DFT results

Formula & Symmetry & Case & Theory & Remark & Result \\
\hline
Ge2N2O & Cm & Sn(Ge), substitution level 1/12 & HSE06 & - & unit-cell parameter a 5.825 Å; lattice parameter b 9.440 Å; c-axis length 5.174 Å; doped-site bond distance d_avg, averaged over the 4 nearest neighbours 1.981 Å; lattice volume change on a per-atom basis 2.380 % \\
TaAs2 & I4/mmm & - & PBEsol & - & near-Fermi-level density of states (DOS, window half-width ≈ 0.2 eV) 0.438 states/eV per atom; average band velocity magnitude at EF 9.002 10⁵ m/s; polycrystalline shear modulus in the Voigt-Reuss-Hill approximation 92.03 GPa; E_VRH 231.4 GPa; elastic stiffness constant C11 273.0 GPa; elastic stiffness constant C12 121.2 GPa \\
Rh2AgZn3 & Cmmm & V(Ag)^0, pure-element reservoirs, 24-atom supercell & vdW-DF3-opt1 & doubtful: it includes the strain energy of another functional's geometry & formation energy E_f 0.49 eV \\
Ti4Al3 & P63/m & (0001) surface, 9.0 Å film & EAM (force field) & - & surface energy 1.07 J m-2 \\
(101)-oriented Lu2BiO2 surface & I4/mmm & slab thickness = 10.9 Å & r2SCAN+D3(BJ)-ATM & doubtful & near-Fermi-level density of states (DOS, window half-width ≈ 0.2 eV) 0.080 states/eV per atom \\
Pd3AuBi2Sb6 & R-3 & - & PET-OMat-S (machine-learned potential) & - & incompressibility 76 GPa \\
Mg2YPd5 & I4/mmm & In(Mg), substitution level 1/8 & HSEsol & - & near-Fermi-level density of states (DOS, window half-width ≈ 0.4 eV) 0.265 states/eV per atom \\
ZnCu2Al2Te6 & P1 & - & r²SCAN & - & cell volume per atom 28.8 Å3/atom \\
Zr2TiFe2Cu & I4/mmm & - & LDA & - & heat of formation -0.25 eV atom⁻¹ \\
(10-10)-oriented TlNO2 surface & P3121 & slab thickness = 11.1 Å & HSE06 & - & IP 6.06 eV \\
ordered MgBr0.5I1.5 & Pm & freestanding sheet, 3-layer-thick film & r2SCAN+D3(BJ) & - & electron affinity (EA) 2.41 eV \\
ordered HfS0.25Se1.75 & Pm & Hf(i)^0, pure-element reservoirs, 24-atom supercell & PET-OMat-S+D3(BJ) (machine-learned potential) & - & formation energy E_f -1.16 eV \\